Crystal; Space group; System; Functional; Remark; Work function [eV]
intermetallic La3Ag2Al4; -; (001)-oriented film, about 8 Å thick (on the ordered crystal's own axes), with Mg for the outermost Al; GAM; -; 3.19
ScFeC2 (scandium iron carbide); #129; (100) facet, 9.9 Å film; r2SCAN; -; 3.59
intermetallic RhNi; #141; (100) facet, 7.2 Å film; HSE06; doubtful: the cells may be in different spin or electronic states, so their differences needn't come from the stated change; 5.12
intermetallic Ir3Zn; #139; (100) facet, 7.6 Å film; r2SCAN; -; 5.25
intermetallic VRh; #65; (100) facet, 17.3 Å film; PBEsol; -; 4.63
intermetallic Ag8In3; #12; (100) facet, 9.0 Å film; r2SCAN; -; 4.10
NbSn2; I4/mmm; (001) surface, 4.6 Å film; r2SCAN; -; 4.28
intermetallic Zr2Ni3Sn2; #160; (11-20) facet, 6.5 Å film; r2SCAN; -; 4.15
intermetallic CrIr; #123; (110) facet, 5.6 Å film; PBEsol; doubtful; 5.09
intermetallic Sc6Cu5Zn; #65; (010) facet, 20.5 Å film; r2SCAN; -; 3.62
LiTaRuSi (lithium tantalum ruthenium silicide); #216; (110) facet, 14.8 Å film; r²SCAN+SOC; -; 3.60
intermetallic RuIrCuAl; #99; (110) facet, 8.1 Å film; PBEsol; -; 4.92
intermetallic PtNi3; #166; (11-20) facet, 7.8 Å film; PBEsol; -; 4.89
intermetallic AgCu3Ni2Sn2; #166; (11-20) facet, 6.4 Å film; PBEsol; -; 4.66
Y2ScAu; Imm2; (010) surface, 12.7 Å film; r2SCAN; -; 3.40
intermetallic Hf2Au3; #139; (110) facet, 9.8 Å film; HSE06; -; 4.45